r2SCAN+rVV10 predicts that the reaction BH3(g) → BH2* + H* (dissociative adsorption) at neighbouring atoms of two dimers in one row (bare Ge and bare Ge) on clean Si(001) 2×1 (2.36 nm² cell) has a TS distance between the B and Ge atoms that become bonded of 2.09 angstrom, a TS distance between the H and Ge atoms that become bonded of 1.62 angstrom, a d(B–H) at the TS (bond cleaved) of 1.88 angstrom and a lower-bound estimate of the transition structure's imaginary frequency of 427 1/cm.
PBEsol gives palladium cluster containing 5 atoms on alpha-cristobalite SiO2(101), single silanol density 4.9 per nm² (lowest form found, unreacted with the surface) (remark: the same calculation in r2SCAN+rVV10 missed its lab check; may include a change of the surface itself; rests on an intact structure that is metastable against reacting with the surface; a cluster changed between flat and heaped in this method; the flat form isn't level) a binding energy relative to separate adsorbed clusters of 3 and 2 atoms (positive if bound) of 2.37 eV.
rev-vdW-DF2 gives I in place of one Si atom 5.0 Å below the Ni/Si-terminated NiSi(010) surface (axes b < a < c) (remark: this method missed its lab check on pure metals) an I_Si defect formation energy with chemical potentials fixed by gas-phase HI minus ½ H2 for I and the elemental solid for Si of 3.38 eV.
ωB97M-V//ωB97X-D3(BJ) gives O atom elimination from TiOF upon gas-phase electron capture to leave the TiF⁻ anion (remark: not checked against measurements) a thermochemical reaction threshold ΔE(0 K) of 5.74 eV.
ωB97M-V//ωB97X-D3(BJ) gives the unimolecular decomposition POI2⁻ → O + PI2⁻ in vacuum (remark: not checked against measurements) a dissociation energy D_0 of 6.56 eV.
HSE06-D3(BJ)//r2SCAN+rVV10 gives the reaction [C4H9S]* + MoCl5 → Cl* + [C4H9S]MoCl4 at a full inhibitor layer of butanethiol (bound by BuSH + OH* → C4H9S* + H2O; 5.6 per nm²) on Cu2O(100) with bridging OH at an areal density of 5.6/nm², standing in for copper's native oxide (1.43 nm² cell) (remark: not checked against measurements; a higher saddle may lie on the way; a surface atom is drawn up, over an unknown barrier; from a constrained structure, not a true saddle; includes a rearrangement of the surface; its electronic state is in doubt; the adsorbed precursor is ionized, so this holds only at about one per cell; the top may be a constrained point on the way into the layer) a reaction barrier from the adsorbed state of 2.41 eV.
a collision-limit estimate on ωB97M(2)//PBE0-D3(BJ) with Lindemann falloff gives the gas-phase reaction Al(dmap)Cl2 → Al(CH3NCH2CH(CH3)O)Cl2 + CH3 (dmap: 1-dimethylamino-2-propoxide) (remark: not checked against measurements) a log10(k_max / s⁻¹) at 300 °C in 100 Pa N2, with k_max an upper bound on the rate constant of -11.3.
PBE0-D3(BJ) gives the gas-phase reaction SiCp(NMe2)3 → SiCp(NMe2)2 + NMe2 an interatomic distance from silicon to the nitrogen atom of the leaving ligand in the reactant of 1.726 angstrom, a total Mayer-Wiberg bond order to the leaving ligand of 0.81, a compliance-based force constant of the bond that breaks of 379 N/m, a QTAIM charge of the leaving ligand in the reactant of -0.79 e and a non-ZPE-corrected dissociation energy to fragments in their unrelaxed geometries of 397 kJ mol⁻¹.
r2SCAN+rVV10 predicts that EtOH adsorbed on GaN(0001), with OH on three in four of the top Ga atoms and H2O on the rest (coverage 0.95 per nm², intact) (remark: the slab has an unscreened polarization field; the surface is metastable, as it has a lower form) has a surface deformation energy of 0.58 eV, a deformation energy of the adsorbate of 0.06 eV, an interaction energy between the deformed adsorbate and the deformed surface of -1.43 eV and a change in nonlocal dispersion energy on adsorption of -0.20 eV.
r2SCAN ΔSCF gives an In atom (with a share of the trapped electrons; neighbours O at 2.10, 2.10, 2.16, 2.43 and 2.59 Å; nearest metal Ga at 2.60 Å; 2.71 Å from the defect) at interstitial H (charge -1; as a hydroxyl; nearest metals Zn at 2.4 Å, In at 2.7 Å, Ga at 2.7 Å, Zn at 2.7 Å and In at 2.8 Å) in amorphous In-Ga-Zn oxide (In:Ga:Zn = 1:3:2) (remark: not checked against measurements; a learned potential made the glass; metals trap two of the electrons, and in HSE06 such forms are almost never as stable as charge +1; includes a lasting rearrangement of the glass; without the cell's charged background, about 0.2 eV higher per unit of positive charge) a core-electron binding energy shift ΔCEBE of In 3d from the In mean in the defect-free film of -0.81 eV.
LAK on r2SCAN geometries gives a Ga atom (bonded to 4 O; 2.79 Å from the defect) at interstitial H (charge +1; as a hydroxyl; nearest metals In at 2.6 Å, In at 2.6 Å, In at 2.7 Å, Ga at 2.8 Å and In at 3.0 Å) in amorphous In-Ga-Zn-O (In:Ga:Zn = 4:2:3) (remark: such values missed their lab check; a learned potential made the glass) a C_Q (e²qQ/h) of ⁷¹Ga of -4.9 MHz.
LAK on r2SCAN geometries predicts that an O atom (bonded to 1 In, 1 Ga and 1 Zn; 2.64 Å from the defect) at an O vacancy holding one H (charge +1; as H on metal; the missing O was bonded to 2 Ga and 1 Zn; nearest metals Zn at 2.0 Å, Ga at 2.5 Å, Ga at 3.3 Å, In at 3.6 Å and In at 3.7 Å) in InGaZnO4 (amorphous, low density, 4.75 g/cm³) (remark: such values missed their lab check; a learned potential made the glass; includes a lasting rearrangement of the glass) has a C_Q (e²qQ/h) of ¹⁷O of 5.03 MHz.
r2SCAN-D4/SMD//B3LYP-D4 with 12 explicit outer waters gives the aqueous-phase ligand substitution [Ni(H2O)6]²⁺ + C3H2O4²⁻ → [Ni(C3H2O4)(H2O)4] + 2 H2O (ligand, in any protonation state: malonate) (remark: the same calculation in ωB97M-V/SMD missed its lab check; the method's mean absolute error on like measurements is 1.9 log units) a binding constant expressed as log10 K at 25 °C of 7.4.
HSE06 gives O on P's site next to P on In's site in zinc-blende InP [F-43m] (in its lowest form at each charge) a formation energy change ΔE_form at the VBM for defect charge +1 and a -1.5% hydrostatic change in cell volume of -176 meV, a formation energy change ΔE_form at the VBM for defect charge +1 and a +1.5% hydrostatic change in cell volume of 165 meV, a formation energy shift for q = +1 at EF = EV under -2% in-plane biaxial strain on (001), energetically preferred orientation of -164 meV, a formation energy shift for q = +1 at EF = EV under +2% in-plane biaxial strain on (001), energetically preferred orientation of 315 meV, a formation energy at -1% strain under [110] uniaxial stress relative to the unstrained crystal, charge state +1, energetically most favourable orientation, Fermi level at the valence band maximum of -72 meV and a formation energy at +1% strain under [110] uniaxial stress relative to the unstrained crystal, charge state +1, energetically most favourable orientation, Fermi level at the valence band maximum of 12 meV.
r2SCAN gives Fe at a substitutional site (Fe_Si) in Si (charge -1, 1 unpaired electron) (remark: rough, as its electronic state depends on the k-points) a distance of the iron atom from its nominal lattice position of 0.08 angstrom.
r2SCAN+rVV10 predicts that the reaction O-H* + HfCp2Cl2 → O-Hf(C5H5)2Cl* + HCl (HfCp2Cl2 = dichlorobis(cyclopentadienyl)hafnium) on OH- and NH-terminated β-Si3N4(0001) (6.0 OH/nm², 6.0 NH/nm²) (1.50 nm² cell) (remark: the slab has a lower form) has a length of the Hf-O bond created by the reaction, measured in the product of 2.04 angstrom.
ωB97X-D3(BJ) gives gaseous Al(OiPr)3 (name: triisopropoxoaluminium) an Al–O distance (center to ligand) of 1.690 angstrom and an angle subtended at Al by two O atoms of 120 degrees.
r2SCAN predicts that Al on the Sc site (Al_Sc) in C-type Sc2O3 (in its lowest form at each charge) (remark: not checked against measurements) has a relaxation volume (charge state +1, electron reservoir at the VBM) of -6.3 Å3 and a relaxation volume at charge +1, Fermi level at the bottom of the conduction band of -4.9 Å3.
r2SCAN+SOC + Boltzmann transport gives delta-Al3Pd2 (remark: the same calculation in r2SCAN missed its lab check) an a-axis phonon-limited resistivity at 373 K of 7.38 micro-ohm cm, an electron-phonon resistivity at 373 K along [001] of 10.5 micro-ohm cm and an average electrical resistivity over crystal directions at 373 K, phonon scattering only of 8.19 micro-ohm cm.
rev-vdW-DF2 gives the reaction Mo(C6H6)2(g) + 2 SiH4(g) → MoSi2(s) + 2 C6H6(g) + 4 H2(g) (remark: this method missed its lab check, putting depositions too far uphill) an electronic reaction energy ΔEr of -3.31 eV, a Gibbs free energy of reaction at 200 °C and 1 bar partial pressure of each gas of -5.07 eV, a Gibbs free energy of reaction at 300 °C and 1 bar partial pressure of each gas of -5.41 eV and a Gibbs free energy of reaction at 400 °C and 1 bar partial pressure of each gas of -5.76 eV.
r2SCAN gives fcc Ag symmetric tilt Σ5 (210)/[001] GB with Ga solute (one solute atom per 0.75 nm²) (remark: only its sign was checked against measurements) a Rice-Wang change in cleavage work per impurity atom (negative when embrittling), impurity at its minimum-energy site on either cleaved surface of 0.02 eV and a change in work of separation per unit area (solute at its most stable site on either fracture surface) of 0.00 J/m².
PBE0-D3(BJ)//ωB97X-D3(BJ) gives the gas-phase dissociative ionization e⁻ + SnMe3(OH) → SnMe2(OH)⁺ + CH3 + 2 e⁻ (remark: not checked against measurements) a thermochemical reaction threshold ΔE(0 K) of 9.43 eV.
PBE0-D3(BJ)//ωB97X-D3(BJ) gives the CF3CH2CH2 + H channel of gas-phase CF3CH2CH3 dissociation (parent molecule: 1,1,1-trifluoropropane) (remark: not checked against measurements) a bond dissociation energy at 0 K of 4.20 eV.
r2SCAN gives the Si vacancy on Si-terminated fluorite CoSi2(311) (ideal cut, lowest-energy termination) (remark: not checked against measurements; this ideal face wouldn't be stable in equilibrium) a magnitude of the imaginary frequency at the saddle point, along [0-11] of 0.7 THz.